Calculations on a Ca substitutional on Sr ($\mathrm{Ca_{Sr}}$) in rhombohedral BaSrPtZn (R3m, No. 160) (1 in 7) with PBEsol yield a D(E) averaged from about 0.4 eV below to about 0.4 eV above E$_{F}$ of 0.723 states/eV per atom.
Calculations on an Au substitutional on Fe ($\mathrm{Au_{Fe}}$) in tetragonal FePt$_{3}$ (P4/mmm, No. 123) (1 in 8) with r2SCAN yield a lattice parameter a of 3.913 Å, a unit-cell parameter c of 3.867 Å, an average distance from the dopant site to its 12 nearest neighbors of 2.813 Å and a volumetric strain based on volume per atom of 1.032 %.